Calculated properties

compound, system, functional, remark, result
F at the Σ11 (332)[1-10] STGB in bcc Mo, one solute atom per 0.93 nm², r2SCAN, not checked against measurements, "free-surface segregation energy, ΔE_seg^FS, relative to substitutional solute in bulk Mo, for the lowest-energy site on either fracture surface (negative = segregation favored) -5.74 eV"
P at the coincidence interface of Mo(110) with Ti-terminated TiN(111), "one solute atom per 0.98 nm², matched at 14:13 surface cells, rotated by 0.8°, TiN strained by 0.2% and -2.7%", r2SCAN, "not checked against measurements; an idealized interface, with no sites tried inside the TiN", "free-surface segregation energy in molybdenum, solute on the Mo fracture surface, referenced to a bulk substitutional site (negative if bound) -2.51 eV"
"Mn at the Mo/TaN coincidence phase boundary, (110) plane of Mo against the Ta-terminated (0001) plane of WC-type TaN", "one solute atom per 1.05 nm², matched at 15:14 surface cells, rotated by 0.4°, TaN strained by 1.4% and -0.7%", r2SCAN, "not checked against measurements; an idealized interface, with no sites tried inside the TaN; the host has moments that may be an artifact", "E_seg^FS, solute from a bulk substitutional site in Mo to the TaN fracture surface (negative = binding) -0.53 eV"
Ta segregant at the coincidence interface between Mo(110) and β-Si3N4(0001), "one solute atom per 1.05 nm², matched at 15:2 surface cells, rotated by 19.5°, Si3N4 strained by 3.6% and 1.5%", r2SCAN, "not checked against measurements; an idealized interface, with no sites tried inside the Si3N4; includes a transfer of charge that parted faces wouldn't have", "E_seg^FS, solute from a bulk substitutional site in Mo to the Si3N4 fracture surface (negative = binding) 0.21 eV"
solute Cu at the Mo(110)/bcc-Ta(110) CSL heterointerface, "one solute atom per 0.63 nm², matched at 9:8 surface cells, rotated by 19.5°, Ta strained by 1.1% and 1.1%", r2SCAN, "not checked against measurements; an idealized interface, with no sites tried inside the Ta; an atom of the conductor has entered the other material", "free-surface segregation energy in molybdenum, solute on the Mo fracture surface, referenced to a bulk substitutional site (negative if bound) -1.79 eV"
Ti at the coincidence interface of Mo(110) with Ru(0001), "one solute atom per 1.05 nm², matched at 15:16 surface cells, rotated by 24.7°, Ru strained by 3% and 0.9%", r2SCAN, "not checked against measurements; an idealized interface, with no sites tried inside the Ru", "E_seg^FS (solute on the Ru fracture surface vs. substitutional in bulk Mo, negative if bound) 0.06 eV"
Ta at the coincidence interface of Mo(110) with O-terminated α-quartz SiO2(0001), "one solute atom per 1.19 nm², matched at 17:6 surface cells, rotated by 4.7°, SiO2 strained by -0.9% and -4.3%", r2SCAN, "not checked against measurements; an idealized interface, with no sites tried inside the SiO2; the partner has distorted; the conductor would break within itself first; the fracture surfaces are metastable; the bare oxygen-rich face may have a lower form", "free-surface segregation energy in molybdenum, solute on the Mo fracture surface, referenced to a bulk substitutional site (negative if bound) 0.02 eV"
W at the coincidence interface of Mo(110) with N-terminated wurtzite AlN(000-1), "one solute atom per 0.84 nm², matched at 6:5 surface cells, rotated by 19.5°, AlN strained by 1.4% and -0.6%", r2SCAN, "not checked against measurements; an idealized interface, with no sites tried inside the AlN", "free-surface segregation energy in molybdenum, solute on the Mo fracture surface, referenced to a bulk substitutional site (negative if bound) 0.01 eV"
"interfacial In in the Mo(110)/Al2O3(0001) coincidence interface (alpha polymorph of Al2O3, Al-terminated)", "one solute atom per 0.77 nm², matched at 11:4 surface cells, rotated by 7.1°, Al2O3 strained by 2.4% and -3.9%", r2SCAN, "not checked against measurements; an idealized interface, with no sites tried inside the Al2O3; the cell's two interfaces act on each other across the thin layer", "free-surface segregation energy in molybdenum, solute on the Mo fracture surface, referenced to a bulk substitutional site (negative if bound) -2.78 eV"
manganese segregated at the Mo(110)∥Si-terminated 3C-SiC(111) coincidence interface, "one solute atom per 0.84 nm², matched at 6:5 surface cells, rotated by 19.5°, SiC strained by 2.3% and 0.2%", r2SCAN, "not checked against measurements; an idealized interface, with no sites tried inside the SiC; includes a transfer of charge that parted faces wouldn't have", "E_seg^FS, solute from a bulk substitutional site in Mo to the SiC fracture surface (negative = binding) -0.45 eV"
Cl solute at the CSL-matched Mo(110)‖Ti(0001) interface, "one solute atom per 1.05 nm², matched at 15:14 surface cells, rotated by 0.4°, Ti strained by 1.4% and -0.6%", r2SCAN, "not checked against measurements; an idealized interface, with no sites tried inside the Ti; the partner has distorted; a lower, rearranged form isn't counted; the host has moments that may be an artifact", "free-surface segregation energy in molybdenum, solute on the Mo fracture surface, referenced to a bulk substitutional site (negative if bound) -6.29 eV"